{"compound": "(101)-oriented alpha-cristobalite SiO₂ with 4.9 Q3 Si-OH surface sites per nm²", "system": "band of the symmetric C-H stretch of CH3 bonded to Si (3 modes per cell) at the reacting site before the step O-SiMe3* + Al2Me6 → O-Al2Me5* + SiMe4 (earlier: SiMe3(NMe2) binds at O-H and loses NMe2 as HNMe2), cell area 1.6 nm²", "method": "r2SCAN+rVV10", "mean length of the stretching bonds [Å]": 1.095, "Cartesian force constant between the bond's two atoms (along the bond) [eV/Å²]": 30.0}
{"compound": "otherwise H-terminated Si(110)", "system": "band of the Si-H stretch of SiH bonded to three Si (2 modes per cell) beside the reacting site before the step BH3(g) → BH2* + H* (at two bonded surface atoms (bare Si and bare Si)), cell area 1.3 nm²", "method": "r2SCAN+rVV10", "mean length of the stretching bonds [Å]": 1.496, "Cartesian force constant between the bond's two atoms (along the bond) [eV/Å²]": 15.7}
{"compound": "Ru(0001) with 0.25 ML of O in hcp hollows, (2×2)", "system": "band of the Pt-C stretch of CH bonded to two C and Pt (mixed with the skeletal bend at CH bonded to two C and Pt; one mode per cell) at the reacting site after the step Pt(MeCp)Me3 → C9H15Pt* + H* (Pt(MeCp)Me3 dissociates at a C-H bond of the ring's methyl), cell area 1.0 nm²", "method": "r2SCAN+rVV10", "remark": "the product may have lower forms", "mean length of the stretching bonds [Å]": 2.335, "Cartesian force constant between the bond's two atoms (along the bond) [eV/Å²]": 3.4, "share of the named motion in the band [%]": 29}
{"compound": "aminated monoclinic HfO2(001), with 3.8 bridging NH2 and 3.8 bridging OH per nm²", "system": "band of the Hf-O stretch of O bonded to Hf and Mo (mixed with the skeletal bend at Mo bonded to Cl, N and four O; the lower in wavenumber of 2 such; one mode per cell) at the reacting site after the step N-H* + MoO2Cl2 → N-MoO2Cl* + HCl, 1.1 nm² cell", "method": "r2SCAN+rVV10", "remark": "the product may have lower forms", "mean length of the stretching bonds [Å]": 2.203, "Cartesian force constant between the bond's two atoms (along the bond) [eV/Å²]": 2.0}
{"compound": "Ge(100)-(2×1):H,OH (one of each per dimer, OH at the same end of every dimer in a row)", "system": "band of the Hf-N stretch of N bonded to two C and Hf (mixed with the N-C stretch of CH2 bonded to C and N; the 2nd highest in wavenumber of 3 such; one mode per cell) at the reacting site after the step O-H* + Hf(NEtMe)4 → O-Hf(NEtMe)3* + HNEtMe, cell area 1.3 nm²", "method": "GGA-PBEsol", "remark": "the product may have lower forms", "mean length of the stretching bonds [Å]": 2.049}
{"compound": "clean Si0.5Ge0.5(001)-2×1", "system": "band of the Si-H stretch of SiH bonded to two Ge and Si (one mode per cell) at the reacting site after the step BH3(g) → BH2* + H* (at the two atoms of one dimer (bare Si and bare Si)), 2.5 nm² cell", "method": "rev-vdW-DF2", "remark": "the product may have lower forms", "mean length of the stretching bonds [Å]": 1.513}
{"compound": "Ir(111) (clean)", "system": "band of the Ir-C stretch of CH3 bonded to Ir (one mode per cell) at the reacting site after the step Pt(MeCp)Me3 → Pt(MeCp)Me2* + Me*, cell area 1.0 nm²", "method": "rev-vdW-DF2", "remark": "other bonds also changed, which the equation doesn't show; the product may have lower forms", "mean length of the stretching bonds [Å]": 2.126}
{"compound": "bare Mo(110)", "system": "band of the Zn-C stretch of CH2 bonded to C and Zn (one mode per cell) at the reacting site after the step ZnEt2 → ZnEt* + Et*, 1.1 nm² cell", "method": "rev-vdW-DF2", "remark": "the product may have lower forms", "mean length of the stretching bonds [Å]": 1.985}
{"compound": "InGaZnO₄ (amorphous, surface OH: 6.9 nm⁻²)", "system": "band of the symmetric C-H stretch of CH2 bonded to C and N (2 modes per cell) at the reacting site before the step O-SiH2(NEt2)* + H2O → O-SiH2(OH)* + HNEt2 (earlier: SiH2(NEt2)2 binds at O-H and loses NEt2 as HNEt2), cell area 1.2 nm²", "method": "rev-vdW-DF2", "remark": "one small patch, and a learned potential made the glass", "mean length of the stretching bonds [Å]": 1.106}
{"compound": "hydroxylated α-Al₂O₃(0001) surface with 15.3 bridging OH groups per nm²", "system": "band of the Al-O stretch of OH bonded to two Al (one mode per cell) at the reacting site after the step O-H* + RuCp2 → O-Ru(C5H5)* + CpH, cell area 1.4 nm²", "method": "GGA-PBEsol", "remark": "the product may have lower forms", "mean length of the stretching bonds [Å]": 1.835}
{"compound": "AlN(10-10), with one OH on each top Al and one H on each top N", "system": "band of the antisymmetric Si-C stretch of CH3 bonded to Si (mixed with the rock of CH3 bonded to Si; 2 modes per cell) at the reacting site after the step O-H* + SiMe3(NMe2) → O-SiMe3* + HNMe2, 0.9 nm² cell", "method": "r2SCAN+rVV10", "remark": "the product may have lower forms", "mean length of the stretching bonds [Å]": 1.869, "Cartesian force constant between the bond's two atoms (along the bond) [eV/Å²]": 14.6, "share of the named motion in the band [%]": 53}
{"compound": "β-Si3N4(0001) with 6.0 NH2 and 6.0 NH per nm²", "system": "band of the C-C stretch of CH3 bonded to C (mixed with the antisymmetric Si-N stretch of NH bonded to two Si; the higher in wavenumber of 2 such; one mode per cell) at the reacting site after the step Ru(dmbd)(CO)3 → Ru(dmbd)(CO)2* + CO (dmbd = 2,3-dimethylbutadiene), 1.5 nm² cell", "method": "rev-vdW-DF2", "remark": "the product may have lower forms", "mean length of the stretching bonds [Å]": 1.503}